Calculated properties

r2SCAN predicts that RuSiTa (P-62m) has an electrons per atom (filled shells, Ta 5d) of 4.0, a band centre from the Fermi level (filled shells, Ta 5d) of -3.10 eV, an electrons per atom (filled shells, Ru 4d) of 7.4, a band centre from the Fermi level (filled shells, Ru 4d) of -3.14 eV, an electrons per atom (filled shells, Si 3p) of 2.9 and a band centre from the Fermi level (filled shells, Si 3p) of -4.33 eV.

r2SCAN gives AsRh₂Si (Pmc2₁) a mean interband ε2 from 800 to 2500 nm of 9.1.

r2SCAN gives AuGaNbZn (Pmmm) a unscreened plasma energy of free electrons of 4.44 eV, a least unscreened plasma energy over polarisations of 3.90 eV, a lowest plasmon of 14.82 eV, a sunlight absorbed by an opaque piece of 51 %, a daylight through a 10 nm film of 31 % and a width of hyperbolic range of 0.00 eV.

r2SCAN predicts that AuCa₄CuN₂ (Amm2) has an elastic constant (C11) of 135 GPa, an elastic constant (C12) of 30.5 GPa, an elastic constant (C13) of 40.4 GPa, an elastic constant (C22) of 114 GPa, an elastic constant (C23) of 31.5 GPa and an elastic constant (C33) of 92.5 GPa.

r²SCAN+rVV10 predicts that Cl₂NaTl (R-3m) has a mean electron mass of 0.61 electron masses.

r2SCAN gives Sr2MgNi2 (Immm) a reflectance (450 nm) of 55 %, a reflectance (550 nm) of 57 %, a reflectance (633 nm) of 55 % and a reflectance (650 nm) of 55 %.

HSE06 predicts that Br₆CoK₂ (R-3m) has a sizes of the largest moments within atomic spheres (Co) of 1.98 μB and a sizes of the largest moments within atomic spheres (Br) of 0.12 μB.

r2SCAN gives Sc2RhPdAl4 (Amm2) a plasma frequency of 4.12 eV, a rms Fermi velocity of 4.35 ×10⁵ m/s, a resistivity times mean free path of 13.5 ×10⁻¹⁶ Ω m², a lowest plasma frequency of 3.61 eV, a highest plasma frequency of 4.57 eV and a resistivity times mean free path along best axis of 11.9 ×10⁻¹⁶ Ω m².

r2SCAN predicts that AgCu₂STe (P2₁/m) has a states at Fermi level with spin-orbit coupling of 0.48 per eV per atom.

r2SCAN predicts that La3Ga8 (Immm) has a shear modulus of 49.3 GPa, a Young's modulus of 121 GPa, a Poisson ratio of 0.23, a density of 6.65 g/cm³, a hydrostatic bulk modulus of 72.2 GPa and a universal anisotropy index of 0.24.

r2SCAN gives Al₉Mg₂Sr (R-3m) an energy of formation of -0.06 eV per atom.

r2SCAN gives AuCa₂Ge₃ (Fmmm) a unscreened plasma energy of free electrons of 2.04 eV, a least unscreened plasma energy over polarisations of 1.68 eV, a lowest plasmon of 13.40 eV, a sunlight absorbed by an opaque piece of 54 %, a daylight through a 10 nm film of 22 % and a width of hyperbolic range of 0.00 eV.

r²SCAN+rVV10 shifted to the HSE06 gap gives BiInS (C2/m) a refractive index at 589 nm (perpendicular to the bc plane) of 3.58, a refractive index at 589 nm (along b) of 3.77 and a refractive index at 589 nm (along c) of 3.97.

r2SCAN gives Ba5Al5Sb (P-6m2) a mean Bader basin volume (Ba) of 30.9 Å³, a mean Bader basin volume (Al) of 28.2 Å³ and a mean Bader basin volume (Sb) of 60.2 Å³.

r2SCAN predicts that ScZrFeCo (P4mm) has an interband ε2 (3 eV) of 19 and an interband ε2 (5 eV) of 12.

r2SCAN predicts that La₃O₃Se (R-3) has a mean Bader charge (La) of 1.91 e, a mean Bader charge (O) of -1.38 e and a mean Bader charge (Se) of -1.35 e.